First-principles data

Compound; Space group; Theory; Result
monoclinic Ni3SnSe2S2; C2, #5; DFT-r2SCAN; "average Bader volume of Ni 13.6 Å3; average Bader volume of Sn 20.5 Å3; average Bader volume of Se 25.6 Å3; average Bader volume of S 22.4 Å3"
Li2Ge2O5; Ccc2; DFT-r2SCAN; "average Bader volume of Li 3.0 Å3; average Bader volume of Ge 8.0 Å3; average Bader volume of O 18.1 Å3"
tetragonal CeGdCu2O2Te2; P4mm, #99; DFT-r2SCAN; "average Bader volume of Ce 19.0 Å3; average Bader volume of Gd 16.3 Å3; average Bader volume of Cu 14.5 Å3; average Bader volume of O 13.1 Å3; average Bader volume of Te 32.8 Å3"
orthorhombic Ti3NiIr2InAl2; Amm2, #38; DFT-r2SCAN; "average Bader volume of Ti 10.0 Å3; average Bader volume of Ni 21.1 Å3; average Bader volume of Ir 26.3 Å3; average Bader volume of In 18.3 Å3; average Bader volume of Al 7.8 Å3"
tetragonal Ti3VNi12; P4/mmm, #123; DFT-r2SCAN; "average Bader volume of Ti 8.8 Å3; average Bader volume of V 9.4 Å3; average Bader volume of Ni 12.1 Å3"
ScMnSi2; Pbam; DFT-r2SCAN; "average Bader volume of Sc 10.5 Å3; average Bader volume of Mn 12.4 Å3; average Bader volume of Si 18.2 Å3"
tetragonal Sr2PdAuN; P4/mmm, #123; DFT-r2SCAN; "average Bader volume of Sr 18.5 Å3; average Bader volume of Pd 24.3 Å3; average Bader volume of Au 35.7 Å3; average Bader volume of N 13.8 Å3"
rhombohedral Ni3PdGa3Al; R3, #146; DFT-r2SCAN; "average Bader volume of Ni 13.9 Å3; average Bader volume of Pd 17.4 Å3; average Bader volume of Ga 12.3 Å3; average Bader volume of Al 6.6 Å3"
orthorhombic Sc2ZrAg; Imm2, #44; DFT-r2SCAN; "average Bader volume of Sc 14.2 Å3; average Bader volume of Zr 28.7 Å3; average Bader volume of Ag 30.2 Å3"
GdRh2; Fd-3m; DFT-r2SCAN; "average Bader volume of Gd 16.4 Å3; average Bader volume of Rh 18.4 Å3"
tetragonal CoMnFeO4; P4_122, #91; r²SCAN+U; "average Bader volume of Co 11.2 Å3; average Bader volume of Mn 7.8 Å3; average Bader volume of Fe 7.5 Å3; average Bader volume of O 12.3 Å3"
orthorhombic SrPdPtP; Imm2, #44; DFT-r2SCAN; "average Bader volume of Sr 17.6 Å3; average Bader volume of Pd 23.1 Å3; average Bader volume of Pt 26.6 Å3; average Bader volume of P 16.8 Å3"
orthorhombic RbTl2PbBr5; Immm, #71; r²SCAN+rVV10; "average Bader volume of Rb 34.7 Å3; average Bader volume of Tl 34.4 Å3; average Bader volume of Pb 23.3 Å3; average Bader volume of Br 42.2 Å3"
monoclinic ZnUF6; C2/m, #12; r²SCAN+U; "average Bader volume of Zn 8.5 Å3; average Bader volume of U 17.8 Å3; average Bader volume of F 16.7 Å3"
orthorhombic Ge2SiS6; Ibam, #72; DFT-r2SCAN; "average Bader volume of Ge 13.3 Å3; average Bader volume of Si 5.8 Å3; average Bader volume of S 30.5 Å3"
orthorhombic Mg2Rh3Sb; Cmmm, #65; DFT-r2SCAN; "average Bader volume of Mg 5.3 Å3; average Bader volume of Rh 21.7 Å3; average Bader volume of Sb 16.9 Å3"